CsMg₃CdAs₃ (Pmm2), neutral Mg on the Cd site, 32-atom cell; B1WC; calculated widest gap near the Fermi level: 1.838 eV; calculated gap between filled and empty levels: 1.838 eV
KAsF₆ (potassium hexafluoroarsenate) (R3̄m), (112̄0)-oriented surface, 15.0 Å film; DFT-PBEsol; calculated smallest direct gap: 5.298 eV